Formula & System & Functional & Remark & Result \\
\hline
an N vacancy near the interface of Si3N4 on the polar faces of GaN & 3.4 Å into the amorphous Si3N4 from interface 1, the Ga face, (0001), of GaN against Si3N4, at a site bonded to 3 Si & DFT (r2SCAN) & one site in one model; the same calculation in HSE06 missed its lab check & U_eff (q = 0) 0.53 eV \\
interstitial O in non-crystalline In-Ga oxide of metal ratio In:Ga = 1:1 & at a site where it rests at charge 0 as a peroxide ion, with O bonded to Ga at 1.97 Å, In at 2.23 Å, In at 2.53 Å, and O bonded to Ga at 1.85 Å, In at 2.34 Å & hybrid DFT (HSE06) & a learned potential made the glass; not checked against measurements, and a related check on crystals missed; a single hole may be bound too weakly; one site in one model & effective correlation energy U_eff -1.29 eV \\
an O vacancy near the interface of monoclinic HfO2(001) on amorphous SiO2 & 3.4 Å into the monoclinic HfO2 from interface 1, at a site bonded to 3 Hf & HISS & one site in one model; the same calculation in HSE06 missed its lab check & U_eff (q = -1) -0.24 eV \\
O interstitial near the SiO$_2$/Si$_3$N$_4$ interface & depth of 1.9 Å in amorphous SiO$_2$ from interface 1, 2 Si neighbor(s) in charge state +2, 2 Si neighbor(s) in charge state -2 & DFT (r2SCAN) & one site in one model; includes a wider rearrangement of the stack; the defect moves or rebonds away from this site; not converged with the cell's size; the same calculation in HSE06 missed its lab check & U_eff (q = +1) 0.69 eV; U_eff (q = 0) 2.30 eV \\
N_O in amorphous In-Ga oxide (In:Ga = 1:2) & O site with Ga–O = 1.78 Å and In–O = 2.05, 2.12 Å before defect formation & DD-PBE0 & a learned potential made the glass; not checked against measurements, and a related check on crystals missed; a single hole may be bound too weakly; one site in one model; includes a lasting rearrangement of the glass & effective correlation energy U_eff 1.82 eV \\
interstitial O in amorphous InGaZnO4 (cooled at 3 K/ps) & at a site where it rests at charge 0 as a peroxide ion, with O bonded to Zn at 2.08 Å, Ga at 2.20 Å, Zn at 2.21 Å, and O bonded to Ga at 1.93 Å, In at 2.20 Å & DD-PBE0 & a learned potential made the glass; not checked against measurements, and a related check on crystals missed; a single hole may be bound too weakly; one site in one model & effective correlation energy U_eff 0.06 eV \\
O at an interstitial site in amorphous In-Ga-Zn oxide (In:Ga:Zn = 2:1:3 at. ratio) & at a site where it rests at charge 0 as a peroxide ion, with O bonded to Zn at 1.95 Å, Zn at 2.13 Å, In at 2.24 Å, and O bonded to Zn at 2.02 Å, Ga at 2.16 Å, Zn at 2.47 Å & hybrid DFT (HSE06) & a learned potential made the glass; not checked against measurements, and a related check on crystals missed; a single hole may be bound too weakly; one site in one model; includes a lasting rearrangement of the glass; a lower form of another sort isn't counted & effective correlation energy U_eff -1.31 eV \\
oxygen vacancy near the a-SiO$_2$/a-InGaZnO$_4$ interface & distance to interface 2 = 3.0 Å, in a-SiO$_2$, Si coordination number 2 & DFT (r2SCAN) & one site in one model; not converged with the cell's size; the same calculation in HSE06 missed its lab check & U_eff (q = +1) -3.01 eV \\
oxygen vacancy (V_O) in the vicinity of the Al$_2$O$_3$/GaN(0001) interface & interface 2, GaN (000$\bar{1}$) (N face)/amorphous Al$_2$O$_3$, d = 3.2 Å into the Al$_2$O$_3$, site bonded to 3 Al atoms & HISS & one site in one model; includes a wider rearrangement of the stack; not converged with the cell's size; a lower structure may be missing; the same calculation in HSE06 missed its lab check & U_eff (q = +1) 0.41 eV \\
oxygen vacancy near the a-Al$_2$O$_3$/a-InGa$_3$Zn$_2$O$_8$ interface & mixed Ga/Zn coordination (1 Ga, 2 Zn), 2.6 Å inside a-InGa$_3$Zn$_2$O$_8$ from interface 1 & TASK & one site in one model; includes a wider rearrangement of the stack; not converged with the cell's size; a lower structure may be missing; the same calculation in HSE06 missed its lab check & U_eff (q = +1) -1.87 eV \\
N occupying the oxygen site in amorphous 2:1:1 In-Ga-Zn oxide & O site originally coordinated by two Ga at 1.86 and 1.90 Å and one In at 2.05 Å & DFT (r2SCAN) & a learned potential made the glass; not checked against measurements, and a related check on crystals missed; a single hole may be bound too weakly; one site in one model & effective correlation energy U_eff 1.08 eV \\
vacant Si site near the boundary between Si$_3$N$_4$ and a Si(001) substrate & 9.3 Å on the Si side of interface 2, site bonded to 4 Si atoms & hybrid DFT (HSE06) & one site in one model; a nearby site is lower; a lower state of another sort isn't counted; this method missed its lab check & U_eff (q = +1) 0.13 eV \\
N on O's site in amorphous In-Ga-Zn oxide (In:Ga:Zn = 1:1:2) & at an O site originally bonded to Ga at 1.80 Å, Ga at 1.88 Å, Zn at 1.96 Å & DD-PBE0 & a learned potential made the glass; not checked against measurements, and a related check on crystals missed; a single hole may be bound too weakly; one site in one model & effective correlation energy U_eff 0.61 eV \\
self-trapped holes (a peroxide at charge +2) in amorphous Ga-Zn oxide (Ga:Zn = 2:1) & on atoms within a few Å of an O site at the top of the valence band, originally bonded to Zn at 1.81 Å, Zn at 1.84 Å, Zn at 1.91 Å & HISS & a learned potential made the glass; not checked against measurements, and a related check on crystals missed; a single hole may be bound too weakly; one site in one model & effective correlation energy U_eff -1.23 eV \\
O at an interstitial site in amorphous In-Ga-Zn oxide (In:Ga:Zn = 3:2:1 at. ratio) & site geometry at q = 0: peroxide, O(1)–In 2.13, 2.27 Å, O(2)–In 2.23, 2.25, 2.34 Å & DFT (r2SCAN) & a learned potential made the glass; not checked against measurements, and a related check on crystals missed; a single hole may be bound too weakly; one site in one model & effective correlation energy U_eff -0.20 eV \\
interstitial O in non-crystalline In-Zn oxide of metal ratio In:Zn = 2:1 & at a site where it rests at charge 0 as a peroxide ion, with O bonded to Zn at 2.02 Å, In at 2.31 Å, and O bonded to In at 2.12 Å, Zn at 2.15 Å, Zn at 2.16 Å & hybrid DFT (HSE06) & a learned potential made the glass; not checked against measurements, and a related check on crystals missed; a single hole may be bound too weakly; one site in one model; a lower form of another sort isn't counted & effective correlation energy U_eff -1.07 eV \\
oxygen vacancy near the a-HfO$_2$/a-InGaZn$_4$O$_7$ interface & 2.0 Å from interface 2 in a-InGaZn$_4$O$_7$, coordinated by 1 Ga, 1 In and 2 Zn & TASK & one site in one model; the defect moves or rebonds away from this site; includes a wider rearrangement of the stack; not converged with the cell's size; a lower structure may be missing; the same calculation in HSE06 missed its lab check & U_eff (q = +1) -1.79 eV \\
a Ge dangling bond (backed by two Si and one Ge) near the interface of SiO2 on relaxed Si0.25Ge0.75(001) & 1.4 Å into the Si0.25Ge0.75 from interface 1 & HISS & one site in one model; the same calculation in HSE06 failed its lab check on Si and SiC & U_eff (q = 0) 0.73 eV \\
defect of charge +2 consisting of holes self-trapped as a peroxide in non-crystalline In$_2$O$_3$ & in the few-Å vicinity of a VBM O atom, initially threefold coordinated by In (2.06, 2.15, 2.17 Å) & DD-PBE0 & a learned potential made the glass; not checked against measurements, and a related check on crystals missed; a single hole may be bound too weakly; one site in one model & effective correlation energy U_eff -0.63 eV \\
SiO2 on Si(001) under 1.5% biaxial tension & Si dangling bond (backed by three Si, a centre of the Pb family) near the interface, in the silicon, 0.9 Å away from interface 1 & hybrid DFT (HSE06) & one site in one model; this method failed its lab check & U_eff (q = 0) 0.90 eV \\
interstitial H near the interface between nitrided SiO$_2$ and the polar faces of 4H-SiC & 1.0 Å into the 4H-SiC from interface 1, the Si face, (0001), of 4H-SiC against nitrided SiO2, bonded to 1 C + 1 Si at charge +1, bonded to 2 Si at charge -1 & hybrid DFT (HSE06) & one site in one model; its depth differs with its charge; this method missed its lab check & U_eff (q = 0) -0.53 eV \\
an O vacancy near the interface of Al2O3 on Ge(001) & 3.5 Å into the amorphous Al2O3 from interface 1, the upper (001) face of Ge against Al2O3, at a site bonded to 3 Al & TASK & one site in one model; includes a wider rearrangement of the stack; not converged with the cell's size; a lower structure may be missing; the same calculation in HSE06 missed its lab check & U_eff (q = +1) -1.65 eV \\
interstitial O$_2$ molecule in 1:3:2 amorphous In-Ga-Zn oxide (ratio In:Ga:Zn) & at a void-edge site hosting molecular O$_2$ (S = 1) at q = 0, neither O coordinated to a metal & DFT (r2SCAN) & a learned potential made the glass; not checked against measurements, and a related check on crystals missed; one site in one model & effective correlation energy U_eff 0.17 eV \\
O at an interstitial site in amorphous In-Ga-Zn oxide (In:Ga:Zn = 10:1:1 at. ratio) & site geometry at q = 0: peroxide, O(1)–In 2.13, 2.20 Å, O(2)–In 2.14, 2.29, 2.47 Å & DFT (r2SCAN) & a learned potential made the glass; not checked against measurements, and a related check on crystals missed; a single hole may be bound too weakly; one site in one model & effective correlation energy U_eff 0.41 eV \\